First-principles data

We ran LAK on r2SCAN geometries on P-substituted Si3Ge (P-4m2 host, 0.521% P occupancy of the Si sites, 1.9×10²⁰ dopants per cm³) (ordered alloy, periodic array of neutral dopants, site beside 4 Si, at the undoped r2SCAN lattice, site symmetry -42m, no spin-orbit coupling) (remark: not checked against measurements; another form is close in energy, and other methods may prefer it; the sampled k-points may miss some valleys) and found that its Fermi level above the conduction band edge is 0.198 eV.
When the band of the Si-N stretch of NH2 bonded to Si (mixed with the rock of NH2 bonded to Si; one mode per cell) at the reacting site after the step N-MoCl4* + NH3 → N-MoCl3(NH2)* + HCl (earlier: MoCl5 binds at N-H and loses Cl as HCl; one surface proton had also moved) on β-Si3N4(0001) with NH2 and NH coverages of 6.0 and 6.0 nm⁻² (1.5 nm² cell) is calculated with r2SCAN+rVV10 (remark: not checked against measurements; the product may have lower forms), the infrared intensity (per cell, field normal to the surface) is 5.1 km/mol.
We ran HSE06 hybrid DFT on an Ir_Si center in diamond cubic silicon (net spin 1 μB at charge 0 and 0 μB at charge -1) (remark: such values missed their lab check) and found that its relaxation energy (charge 0, from the geometry of charge -1) is 0.15 eV, its Huang Rhys factor (charge 0, from the geometry of charge -1) is 8.8, its effective phonon energy (charge 0, along the 0/-1 configuration coordinate) is 17 meV, its relaxation energy (charge -1, from the geometry of charge 0) is 0.16 eV, its Huang Rhys factor (charge -1, from the geometry of charge 0) is 9.3 and its effective phonon energy (charge -1, along the 0/-1 configuration coordinate) is 17 meV.
We ran PBEsol on HSE06 geometries on Sc on Hf's site in HfO2 (Pca21) (charge 0, spin 1/2, about C1 symmetry, nucleus: O with 2 Hf at 2.02 to 2.11 Å and 1 Sc at 2.16 Å, 2.68 Å from the atom with the most spin) (remark: a lower, rearranged state exists; the electron may be partly the host's own; the sign means little, as η is near 1) and found that its quadrupole coupling eQVzz/h of ¹⁷O is -0.55 MHz.
When Al on In's site next to N on O's site in bixbyite In2O3 (Ia-3) (charge +2, C1 symmetry, local vibrational mode: the highest of 3 found about its light atoms, mainly a stretch of O-N) is calculated with r2SCAN meta-GGA, the share of the mode's kinetic energy (on the defect's N) is 0.52, the share of the mode's kinetic energy (on an O 1.38 Å from the defect's N) is 0.47 and the angle of the motion from a ⟨111⟩ direction (for the defect's N) is 14 degrees.
When a Zn atom (bonded to 5 O at 1.97 to 2.23 Å) in a-Ga-Zn-O (cation ratio Ga:Zn = 5:1) (defect-free, quenched sample 3) is calculated with r2SCAN with semicore states (remark: such values missed their lab check; a learned potential made the glass), the quadrupole coupling C_Q of ⁶⁷Zn is -11.9 MHz.
We ran harmonic transition-state theory on optB88-vdW//rev-vdW-DF2 on the decomposition of HCl* to Cl* and H* on the (10-12) surface of NbSi2, Si-terminated and precovered with 5.2 Cl per nm² (1.53 nm² cell) (remark: the same calculation in rev-vdW-DF2 missed its lab check on clean surfaces' barriers) and found that its log10 of the forward rate constant in s⁻¹ (200 °C) is 9.7, its log10 of the forward rate constant in s⁻¹ (300 °C) is 10.1, its log10 of the forward rate constant in s⁻¹ (400 °C) is 10.4 and its log10 of the backward rate constant in s⁻¹ (300 °C, per site at unit coverages) is 1.2.
We ran r2SCAN+rVV10 on the reaction Si2H6(g) → SiH3* + SiH3* (dissociative adsorption; SiH3 goes to the In atom and SiH3 to the As atom) at two bonded surface atoms (bare In and bare As) on clean InAs(110) (1.57 nm² cell) (remark: not checked against measurements) and found that its adsorption energy before reaction (negative if bound) is -0.58 eV and its reaction energy (from the separated reactants to the product) is -0.92 eV.
When a Na_Al center in wurtzite aluminum nitride (P63mc, No. 186) (net spin 1 μB at charge -1 and 0 μB at charge -2) is calculated with HSE06 hybrid DFT, the transition level above valence band (-1/-2) is 1.83 eV and the transition level below conduction band (-1/-2) is 3.76 eV.
When P42/nmc tetragonal ZrO2, Tm on 6.25% of cation sites, compensating O vacancies on 1.56% of O sites (stress-free, one quasi-random Zr30Tm2O63 cell) is calculated with DFT-LDA (remark: not checked against measurements), the shortest edge of the pseudocubic cell is 5.042 Å, the middle edge of the pseudocubic cell is 5.049 Å and the longest edge of the pseudocubic cell is 5.094 Å.
We ran HSE06 on r2SCAN geometries on a Ga atom (bonded to 4 O; 3.85 Å from the defect) at an O vacancy (charge +2; the missing O was bonded to 3 Ga; nearest metals Ga at 2.1 Å, Ga at 2.2 Å, Ga at 3.0 Å, Ga at 3.1 Å and Ga at 3.3 Å) in Ga2O3 (amorphous) (remark: such values missed their lab check; a learned potential made the glass) and found that its quadrupole coupling C_Q of ⁷¹Ga is -22.1 MHz.
When a Bi_Se center in GeAsSe (Pnna, No. 52) is calculated with DD-RSH-CAM (remark: this method missed its lab check on levels), the zero phonon line (hole capture at charge -1) is 1.57 eV, the relaxation energy (hole capture at charge -1) is 0.15 eV, the mean phonon energy (hole capture at charge -1) is 23 meV, the lower bound on the Huang Rhys factor (hole capture at charge -1) is 6.3, the classical barrier to nonradiative capture (hole capture at charge -1) is 3.50 eV and the emission peak if radiative (hole capture at charge -1) is 1.43 eV.